Compound; System; Theory; Dipole moment [D]
gaseous InMe; name: methylindium; ωB97M-V without VV10//ωB97X-D3(BJ); 0.13
gaseous AgCl(PMe3); name: chloro(trimethylphosphine)silver; ωB97M-V without VV10//ωB97X-D3(BJ); 10.19